Simulation summary

crystal	case	method	remark	ground-state IAO charge of As [e]
HfO2 on InAs(001) with In termination	As atom (bonded to 1 Si at 2.42 Å and 3 In at 2.67 to 2.74 Å; bonded to the added Si; 1.9 Å into the InAs from the interface) at an In dangling bond (backed by two As and one O) with Si in place of the In (charge +1; spin moment 1 μB; 0.1 Å into the InAs from the interface) in a stack	HSE06 hybrid DFT	one small model of the interface	-0.26